Calculated properties

- SnGe₂Si₃N₈ [Cc, no. 9]: r2SCAN (remark: doubtful) hole mass (harmonic mean over directions) 1.385 m_e
- WMoS3Te [Pm], sheet, 2 layers: r²SCAN+rVV10 hole mass (harmonic mean over directions) 2.739 m_e
- YSc2N3 [P21/m]: mTASK hole mass (harmonic mean over directions) 0.371 m_e
- ZrHgS₂ [R3̄m, no. 166]: r2SCAN hole mass (harmonic mean over directions) 0.942 m_e